DFT results

- Pt3GeBi5 (10-10) surface [P31m], 5.7 Å film: r2SCAN meta-GGA surface formation energy 0.67 J m⁻²
- Mg2Pd3Sb (10-10) surface [P-3m1], 11.7 Å film: DFT-LDA (remark: doubtful: it includes the strain energy of another functional's geometry) surface formation energy 1.42 J m⁻²
- NbV2C2 (11-20) surface [R-3m], 7.5 Å film: HSE06 hybrid DFT (remark: doubtful: it includes the strain energy of another functional's geometry) surface formation energy 3.16 J m⁻²
- K4CdBi2 [R-3m], (11-20) surface, 15.2 Å film: PET-MAD-S 1.6 (machine-learned potential) surface formation energy 0.28 J m⁻²
- Y3AlSe2 (001) surface [Immm], 12.7 Å film: DFT-LDA surface formation energy 1.27 J m⁻²
- Ba3RhC3N3 (0001) surface [P63/m], 5.7 Å film: vdW-DF-cx (remark: doubtful: it includes the strain energy of another functional's geometry) surface formation energy 0.73 J m⁻²
- orthorhombic CsMnO4 [Pnma], (001) surface, 7.9 Å film: MACE-MPA-0 (machine-learned potential) surface formation energy 0.17 J m⁻²
- SnGe2Te6 [C2/c], (010) surface, 12.3 Å film: r2SCAN meta-GGA surface formation energy 0.25 J m⁻²
- RbTiSe2 (001) surface [C2/c], 8.3 Å film: SevenNet-0 (machine-learned potential) surface formation energy 0.50 J m⁻²
- MgSc3Au2 (110) surface [P4/mmm], 9.7 Å film: MS-B86bl (remark: doubtful: it includes the strain energy of another functional's geometry) surface formation energy 1.14 J m⁻²
- WPt3 (100) surface [Pmmn], 9.1 Å film: optB88-vdW (remark: doubtful: it includes the strain energy of another functional's geometry) surface formation energy 2.16 J m⁻²
- LaRhSiN (100) surface [P4/nmm], 5.9 Å film: DFT (PBEsol) surface formation energy 1.75 J m⁻²
- ordered Mg0.5Cd0.5S0.5Se0.5 (010) surface [Pmc21], 7.2 Å film: PET-OMAD-S+D3(BJ) (machine-learned potential) surface formation energy 0.55 J m⁻²
- MgB (11-20) surface [R-3m], 4.7 Å film: vdW-DF3-opt1 (remark: doubtful: it includes the strain energy of another functional's geometry) surface formation energy 1.68 J m⁻²
- Al3AsSb2 (100) surface [I-4m2], 8.5 Å film: DFT (PBEsol) surface formation energy 0.65 J m⁻²
- ordered Cd0.4Zn0.6S (010) surface [Cm], 5.8 Å film: r2SCAN meta-GGA surface formation energy 0.52 J m⁻²